| crystal | case | functional | remark | In 3d XPS BE shift variability between sites where the probed atom is In (1 SD, n = 32) [eV] |
|---|---|---|---|---|
| low-density a-InGaZnO₄ (ρ = 4.75 g/cm³) | metal with a share of the trapped electrons at interstitial H (charge -1; with two electrons trapped on metals) | HSE06 ΔSCF on r2SCAN geometries | not checked against measurements; a learned potential made the glass; some sites may ionize in a larger cell; some sites include a lasting rearrangement of the glass; most sites are probably less stable than at charge +1 | 0.38 |